Computed values

formula	system	functional	remark	energy of the transition state less that on the clean surface, both relative to the gas [eV]
surface step Si₃H₈(ads) → SiH₃SiH₂(ads) + SiH₃(ads) on Co/Si-terminated CoSi(100) with a preadsorbed acac coverage of 2.6 nm⁻²	1.56 nm² cell, acac: acetylacetonate	RPBE//rev-vdW-DF2	the clean surface's cell may differ in width	2.47